r2SCAN predicts that Co12Pt17 intermetallic (I-43m) has a magnitude of the Co spin magnetic moment with spin-orbit coupling of 2.20 Bohr magnetons, a magnitude of the Pt spin magnetic moment with spin-orbit coupling of 0.35 Bohr magnetons and a total spin moment (SOC included) of 31.11 μB per formula unit. r2SCAN+rVV10 predicts that the cesium lithium neptunium telluride CsLiNpTe3 (Cmcm) has a magnitude of the Np spin magnetic moment with spin-orbit coupling of 3.13 Bohr magnetons. r2SCAN+rVV10 predicts that the cesium neptunium titanium sulfide CsNpTiS4 (P-1) has a magnitude of the Np spin magnetic moment with spin-orbit coupling of 3.46 Bohr magnetons. r2SCAN+U gives Mn3CrSn2(PO4)6 (P1) a magnitude of the Cr spin magnetic moment with spin-orbit coupling of 2.38 Bohr magnetons. r2SCAN predicts that W2Mn3Fe intermetallic (R-3m) has a magnitude of the Mn spin magnetic moment with spin-orbit coupling of 2.24 Bohr magnetons and a magnitude of the Fe spin magnetic moment with spin-orbit coupling of 2.03 Bohr magnetons. r2SCAN+rVV10 predicts that the rubidium yttrium uranium telluride Rb4Y3UTe8 (R-3m) has a magnitude of the U spin magnetic moment with spin-orbit coupling of 2.68 Bohr magnetons and a total spin moment (SOC included) of 2.89 μB per formula unit. r2SCAN+U+rVV10 predicts that TlFeScCl6 (C2) has a magnitude of the Fe spin magnetic moment with spin-orbit coupling of 3.62 Bohr magnetons. r2SCAN+U gives Fr3VOF5 (I4mm) a magnitude of the V spin magnetic moment with spin-orbit coupling of 0.75 Bohr magnetons and a total spin moment (SOC included) of 1.00 μB per formula unit. r2SCAN+U predicts that Sr3FeSbO7 (I4mm) has a magnitude of the Fe spin magnetic moment with spin-orbit coupling of 3.86 Bohr magnetons. r2SCAN predicts that NiIr4 intermetallic (I4/m) has a magnitude of the Ni spin magnetic moment with spin-orbit coupling of 0.57 Bohr magnetons and a total spin moment (SOC included) of 0.94 μB per formula unit. r2SCAN predicts that La2Y3Sn2 intermetallic (C2/m) has a magnitude of the Y spin magnetic moment with spin-orbit coupling of 0.29 Bohr magnetons. r2SCAN+rVV10 predicts that Cs4CuSb2Cl12 (C2/m) has a magnitude of the Cu spin magnetic moment with spin-orbit coupling of 0.42 Bohr magnetons. r2SCAN+U gives Pu2SeF4 (R-3m) a magnitude of the Pu spin magnetic moment with spin-orbit coupling of 4.30 Bohr magnetons. r2SCAN+U predicts that MnTaO3F (P-1) has a magnitude of the Mn spin magnetic moment with spin-orbit coupling of 4.09 Bohr magnetons. r2SCAN+U gives the potassium plutonium niobium oxide K2PuNb3O12 (R-3m) a magnitude of the Pu spin magnetic moment with spin-orbit coupling of 1.15 Bohr magnetons. r2SCAN+rVV10 gives Cs3CeTh2Se6 (C2/m) a magnitude of the Ce spin magnetic moment with spin-orbit coupling of 1.11 Bohr magnetons and a total spin moment (SOC included) of 1.62 μB per formula unit.